{"formula": "cubic LiAlCo4Se8", "sg": "F-43m, cubic", "xc": "DFT (PBEsol)", "formation energy [eV/atom]": -0.5}
{"formula": "hcp Cd", "sg": "P63/mmc, hexagonal", "case": "-4.5% equibiaxial strain in (10-10)", "xc": "DFT (PBEsol)", "remark": "doubtful", "mean Fermi velocity [10⁵ m/s]": 13.06, "energy relative to the unstrained cell [meV/atom]": 25.14}
{"formula": "monoclinic TiGe3O8", "sg": "C2/m, monoclinic", "case": "+1% equibiaxial strain in (010)", "xc": "DFT (r2SCAN)", "calculated smallest direct gap [eV]": 2.444}
{"formula": "monoclinic SiC", "sg": "Cm, monoclinic", "xc": "DFT-LDA", "density of states within about 0.2 eV of the Fermi level [states/eV per atom]": 0.161}
{"formula": "ordered W0.5Mo0.5Te2", "case": "two-dimensional (2D) nanosheet", "xc": "DFT (PBEsol)", "electron affinity [eV]": 3.7}
{"formula": "tetragonal Sc2TaNbO8", "sg": "I-4, tetragonal", "xc": "r2SCAN+rVV10", "formation energy [eV/atom]": -3.4}
{"formula": "AlW", "sg": "Cmmm", "xc": "MACE-MPA-0 (machine-learned potential)", "remark": "without LO-TO splitting", "highest zone-center phonon [cm-1]": 266}
{"formula": "fluorite-type CoSi2", "case": "+2.4% equibiaxial strain in (001)", "xc": "PW91", "density of states within about 0.2 eV of the Fermi level [states/eV per atom]": 0.362, "mean Fermi velocity [10⁵ m/s]": 7.083, "energy relative to the unstrained cell [meV/atom]": 8.491}